| compound | space group | case | method | remark | result |
|---|---|---|---|---|---|
| Zn$_{3}$Al(110) surface | P4/mmm, no. 123 | 5.9 Å film | r²SCAN | doubtful | density of states within about 0.2 eV of the Fermi level 0.447 states/eV per atom |
| Sr$_{3}$AuIn$_{3}$Ge$_{2}$(10$\bar{1}$0) surface | P$\bar{6}$2m, no. 189 | 6.5 Å film | PET-OMAD-S (machine-learned potential) | - | surface energy 0.8 J/m2 |
| Ni$_{6}$SiS$_{2}$(100) surface | I4mm, no. 107 | 6.9 Å film | LDA (VWN) | - | density of states within about 0.2 eV of the Fermi level 0.768 states/eV per atom |
| Sc$_{4}$AgAl$_{3}$ | Pmmm, no. 47 | $\mathrm{La_{Sc}}$ defect (next to 8 Al), 1 in 16 | r2SCAN+SOC | - | density of states within about 0.4 eV of the Fermi level 0.633 states/eV per atom |